DFT (r2SCAN) predicts that Cu₄Ti₃Si₄ (Immm) has an average QTAIM charge of Ti of 1.38 e, an average QTAIM charge of Cu of -0.45 e and an average QTAIM charge of Si of -0.59 e. DFT (r2SCAN) predicts that Zn₄Ca₃ (Cmcm) has an average QTAIM charge of Ca of 1.31 e and an average QTAIM charge of Zn of -0.98 e. DFT (r2SCAN) predicts that EuC₂ (I4/mmm) has an average QTAIM charge of Eu of 1.66 e and an average QTAIM charge of C of -0.83 e. DFT (r2SCAN) gives GaLiSiO₄ (R3) an average QTAIM charge of Li of 0.90 e, an average QTAIM charge of Ga of 2.00 e, an average QTAIM charge of Si of 3.32 e and an average QTAIM charge of O of -1.56 e. r2SCAN+rVV10 predicts that CdHgSe₂ (I-42d) has an average QTAIM charge of Hg of 0.44 e, an average QTAIM charge of Cd of 0.80 e and an average QTAIM charge of Se of -0.62 e. DFT (r2SCAN) gives Ti3WCo2 (P4/mmm) an average QTAIM charge of Ti of 1.26 e, an average QTAIM charge of W of -1.28 e and an average QTAIM charge of Co of -1.25 e. DFT (r2SCAN) gives AlScBa₂O₅ (Cm) an average QTAIM charge of Ba of 1.55 e, an average QTAIM charge of Sc of 2.04 e, an average QTAIM charge of Al of 2.55 e and an average QTAIM charge of O of -1.54 e. DFT (r2SCAN) predicts that Rh₄Pt₃SrO₁₂ (Im-3) has an average QTAIM charge of Sr of 1.64 e, an average QTAIM charge of Pt of 1.27 e, an average QTAIM charge of Rh of 1.47 e and an average QTAIM charge of O of -0.95 e. r2SCAN+U gives CrAlAsO₆ (P-31c) an average QTAIM charge of Al of 2.59 e, an average QTAIM charge of Cr of 2.07 e, an average QTAIM charge of As of 2.90 e and an average QTAIM charge of O of -1.26 e. r2SCAN+rVV10 gives C₁₀H₁₂ClF₆N₄OPPtS (P-1) an average QTAIM charge of S of 1.38 e, an average QTAIM charge of Cl of -0.51 e and an average QTAIM charge of F of -0.83 e. DFT (r2SCAN) gives CrBeRbS₃ (Cmcm) an average QTAIM charge of Rb of 0.83 e, an average QTAIM charge of Be of 1.68 e, an average QTAIM charge of Cr of 1.43 e and an average QTAIM charge of S of -1.31 e. r2SCAN+rVV10 gives C₉H₁₆BF₄FeN₅O₃ (Cc) an average QTAIM charge of Fe of 1.16 e, an average QTAIM charge of B of 2.52 e, an average QTAIM charge of C of 0.25 e, an average QTAIM charge of O of -0.36 e, an average QTAIM charge of N of -0.43 e and an average QTAIM charge of H of 0.05 e. r2SCAN+rVV10 gives MgLiFrPo₂ (I-4m2) an average QTAIM charge of Fr of 0.76 e, an average QTAIM charge of Li of 0.87 e, an average QTAIM charge of Mg of 1.56 e and an average QTAIM charge of Po of -1.60 e. r2SCAN+rVV10 predicts that ZnYCsTe₂Se (Cmcm) has an average QTAIM charge of Cs of 0.79 e, an average QTAIM charge of Y of 1.90 e, an average QTAIM charge of Zn of 0.62 e, an average QTAIM charge of Te of -1.08 e and an average QTAIM charge of Se of -1.15 e. DFT (r2SCAN) predicts that Ru₄VNb₅ (P4/mmm) has an average QTAIM charge of Nb of 0.88 e, an average QTAIM charge of V of 0.27 e and an average QTAIM charge of Ru of -1.17 e. r2SCAN+rVV10 predicts that AcLi₂KI₆ (R3) has an average QTAIM charge of K of 0.84 e, an average QTAIM charge of Li of 0.91 e, an average QTAIM charge of Ac of 2.07 e and an average QTAIM charge of I of -0.79 e. DFT (r2SCAN) predicts that Cu₄PdMn (C2/m) has an average QTAIM charge of Mn of 0.76 e, an average QTAIM charge of Pd of -0.54 e and an average QTAIM charge of Cu of -0.05 e. DFT (r2SCAN) gives CaCu2Ge (P63/mmc) an average QTAIM charge of Ca of 1.41 e, an average QTAIM charge of Cu of -0.39 e and an average QTAIM charge of Ge of -0.62 e. DFT (r2SCAN) gives Pt₃PdCs₂O₆ (R-3m) an average QTAIM charge of Cs of 0.85 e, an average QTAIM charge of Pd of 1.34 e, an average QTAIM charge of Pt of 0.83 e and an average QTAIM charge of O of -0.92 e. r2SCAN+rVV10 gives YAg₂NaCl₆ (R3) an average QTAIM charge of Na of 0.88 e, an average QTAIM charge of Ag of 0.62 e, an average QTAIM charge of Y of 2.19 e and an average QTAIM charge of Cl of -0.72 e. DFT (r2SCAN) gives ZnCdMg₁₄O₁₆ (Pmmm) an average QTAIM charge of Mg of 1.75 e, an average QTAIM charge of Cd of 1.23 e, an average QTAIM charge of Zn of 1.30 e and an average QTAIM charge of O of -1.69 e. r2SCAN+rVV10 gives Ho₂₁Cs₆S₃₄Cl (C2/m) an average QTAIM charge of Cs of 0.84 e, an average QTAIM charge of Ho of 1.95 e, an average QTAIM charge of S of -1.33 e and an average QTAIM charge of Cl of -0.85 e. DFT (r2SCAN) predicts that Ti₂NaN₃ (Cmcm) has an average QTAIM charge of Na of 0.84 e, an average QTAIM charge of Ti of 2.03 e and an average QTAIM charge of N of -1.63 e. r2SCAN+rVV10 predicts that Ag2SbTe2Se (Cmc21) has an average QTAIM charge of Ag of 0.20 e, an average QTAIM charge of Sb of 0.71 e, an average QTAIM charge of Te of -0.26 e and an average QTAIM charge of Se of -0.58 e. DFT (r2SCAN) predicts that Sc2MoIr5B2 (P4/mbm) has an average QTAIM charge of Sc of 1.70 e, an average QTAIM charge of Mo of 0.89 e, an average QTAIM charge of Ir of -0.88 e and an average QTAIM charge of B of 0.04 e. DFT (r2SCAN) gives SnNiDy (P-62m) an average QTAIM charge of Dy of 1.47 e, an average QTAIM charge of Ni of -0.98 e and an average QTAIM charge of Sn of -0.49 e. DFT (r2SCAN) predicts that Ir₂Ti₆N (C2/m) has an average QTAIM charge of Ti of 1.25 e, an average QTAIM charge of Ir of -2.80 e and an average QTAIM charge of N of -1.90 e. DFT (r2SCAN) predicts that Zr₃As₂ (Pnma) has an average QTAIM charge of Zr of 1.21 e and an average QTAIM charge of As of -1.81 e. DFT (r2SCAN) predicts that InSc₅ (Amm2) has an average QTAIM charge of In of -1.98 e. DFT (r2SCAN) gives AgMg₄Sc₅ (P4/mmm) an average QTAIM charge of Sc of 1.05 e, an average QTAIM charge of Mg of -0.78 e and an average QTAIM charge of Ag of -2.10 e. DFT (r2SCAN) gives Ca₃SbO₆ (C2/m) an average QTAIM charge of Ca of 1.60 e, an average QTAIM charge of Sb of 3.06 e and an average QTAIM charge of O of -1.31 e. DFT (r2SCAN) predicts that Y₃AsO₆ (Cmc2₁) has an average QTAIM charge of Y of 2.24 e, an average QTAIM charge of As of 1.70 e and an average QTAIM charge of O of -1.40 e.